First-principles data

We ran r2SCAN on Hf (Fmm2) and found that its minimum Hf–Hf interatomic distance is 3.10 Å. When BiCuRh2 (Fm-3m) is calculated with r2SCAN, the spectral position of the reflectivity minimum is 480 nm and the reflectivity at the dip is 43 %. We ran r2SCAN on Ac2CuO6Sn (C2/m) and found that its minimum Cu–O interatomic distance is 1.99 Å, its minimum Sn–O interatomic distance is 2.03 Å and its minimum Ac–O interatomic distance is 2.47 Å. When Ni3ZnGa2 (P4/mmm) is calculated with r2SCAN, the stiffness coefficient c11 is 186 GPa, the stiffness coefficient c12 is 168 GPa, the stiffness coefficient c13 is 166 GPa, the stiffness coefficient c33 is 188 GPa, the stiffness coefficient c44 is 107 GPa and the stiffness coefficient c66 is 107 GPa. When iron tetrafluoride (P2_12_12_1) is calculated with HSE06, the magnitude of the largest Fe magnetic moment within atomic spheres is 3.20 μ_B. We ran r2SCAN on MoTaW6 (P4/mmm) and found that its density of states at the Fermi energy is 0.34 per eV per atom. We ran r2SCAN on Au5MnPd6 (Cmmm) and found that its volume per atom is 16 A^3/atom. We ran r2SCAN shifted to the HSE06 gap on O9Ru2Sr3Zn (P-3m1) and found that its static index of refraction (electronic only) is 2.50, its electronic dielectric constant is 6.23, its index of refraction at 589 nm is 2.75, its long-wavelength birefringence is 0.028, its birefringence (λ = 589 nm) is 0.064 and its optical absorption edge at 1 μm⁻¹ (direct transitions only) is 2.86 eV. We ran r2SCAN on Y2AlSnC (P4/mmm) and found that its spectral position of the reflectivity minimum is 410 nm and its reflectivity at the dip is 46 %. When LiSbF6 (R-3) is calculated with r2SCAN, the mh (∥ ab) is 18 m_0 and the m*h,∥c is 20 m_0. When B4YZr (Immm) is calculated with r2SCAN, the compression modulus is 203 GPa. We ran r2SCAN on TiTa3Mn8 (P3m1) and found that its mean Bader atomic volume of titanium is 10.7 Å³, its mean Bader atomic volume of tantalum is 16.8 Å³ and its mean Bader atomic volume of manganese is 13.6 Å³. When C16H13NO4 (P-1) is calculated with r2SCAN+rVV10, the volume per atom is 9 A^3/atom. We ran r2SCAN on BaGaInSr (Amm2) and found that its volume-normalised absorption cross-section of a small spherical particle in water over 400–700 nm is 27 μm²/μm³ and its volume-normalised absorption cross-section of a small spherical particle in water over 700–1350 nm is 7.5 μm²/μm³. We ran r2SCAN on SrNi2In (P63/mmc) and found that its rigidity modulus is 23.5 GPa, its tensile modulus is 62.7 GPa, its ν is 0.33, its density is 6.10 g/cc, its bulk modulus of elasticity is 58.0 GPa and its elastic anisotropy (universal index) is 1.8. We ran r2SCAN+rVV10 shifted to the HSE06 gap on AgBr5MgNa2 (Cmc2_1) and found that its optical absorption edge at 1 μm⁻¹ (direct transitions only) is 4.14 eV, its calculated optical absorption onset relative to Eg is 0.25 eV, its optical absorption edge at 10 μm⁻¹ (direct transitions only) is 5.40 eV, its direct-transition absorption coefficient α(589 nm) is 0.00 per μm and its ideal solar conversion efficiency of a 0.5 micron thick PV cell without phonon-assisted absorption is 0.0 %. When IrPSb (P2_1/c) is calculated with r2SCAN, the me* at 10° from c is 1.2 m_0, the electron effective mass along b is 1.3 m_0 and the electron mass in a direction 10° away from the perpendicular to the b–c plane is 1.7 m_0. We ran r2SCAN on AlPt8 (I4/mmm) and found that its minimum Pt–Pt interatomic distance is 2.70 Å and its minimum Pt–Al interatomic distance is 2.73 Å. When Ag2GeSe4Sn (Pmn2_1) is calculated with r2SCAN+rVV10 shifted to the HSE06 gap, the real part of the refractive index for E ∥ a at 589 nm is 2.63, the real part of the refractive index for E ∥ b at 589 nm is 3.23 and the c-axis refractive index at 589 nm is 3.43. When GaZrF5 (C2/c) is calculated with r2SCAN, the Zr quadrupolar coupling magnitude is 59.2 MHz and the position of the highest-frequency peak in the zirconium NQR spectrum is 16.8 MHz. When MgNiZr (Cmcm) is calculated with r2SCAN, the R at λ = 450 nm is 50 %, the R at λ = 550 nm is 54 %, the R at λ = 633 nm is 62 % and the R at λ = 650 nm is 62 %. We ran r2SCAN on Er2Li3ScSe6 (C2/m) and found that its volume per atom is 22 A^3/atom. We ran HSE06 on CoPtO4 (Fdd2) and found that its calculated energy gap for one spin direction is 2.45 eV. When GaTe3Y4 (P2/c) is calculated with r2SCAN+rVV10, the calculated SOC-corrected band gap is 0.00 eV.